Simulation summary

hafnium indium gallium nitride Hf6InGaN [F-43m] by HSE06 (remark: doubtful: it includes the strain energy of another functional's geometry) => E_f -0.56 eV/atom
silver mercury aluminum selenide AgHg2AlSe4 [I-42m], Ga dopant on a Hg site (Ga_Hg), 1 in 8 by SevenNet-0+D3(BJ) (machine-learned potential) => ΔE_sub -0.87 eV
CuCoCl3I [P1] by r²SCAN => calculated Eg 0.00 eV
scandium hafnium phosphide ScHfP2 [R-3m], (10-10)-oriented surface, 4.2 Å film by optB88-vdW => work function Φ 4.26 eV
Nb6AlSi2C3 [Cmcm] by PBEsol => atomic volume 13.8 Å³ per atom
tantalum niobium vanadium oxide Ta2NbVO10 [Amm2], neutral Nb-on-Ta antisite (Nb_Ta) (site 1 of 2), 28-atom cell by RS-DDH => calculated widest band gap in the vicinity of the Fermi level 4.112 eV, calculated HOMO-LUMO gap 4.112 eV
Mn4FePtNi4 [P4/m] by r²SCAN => magnetization M 2.22 μ_B/atom
iron aluminum silicide Fe8Al2Si [C2/m] by SevenNet-0 (machine-learned potential) => atomic volume 11.5 Å³ per atom